First-principles data

Q: What does r2SCAN+rVV10 give for the removal of one surface atom as Pd(g) on palladium (100) surface, bare before adsorption, with 0.8 × 10¹⁴ Cl atoms/cm² adsorbed (1.21 nm^2 surface supercell) (remark: not checked against measurements; an upper bound; its electronic state is in doubt; r2SCAN+rVV10's magnetism here may be an artefact)?
A: The removal energy at the easiest site found, with any ligands taken from the surface is 4.98 eV.

Q: What does HSE06//r2SCAN+rVV10 give for the removal of one surface atom as InI3(g) on initially bare InP(110), after adsorbing 8.2 I per nm² (1.47 nm² cell) (remark: not checked against measurements; a rebuilt layer, which a real surface needn't reach; an upper bound)?
A: The removal energy at the easiest site found, with any ligands taken from the surface is 0.16 eV.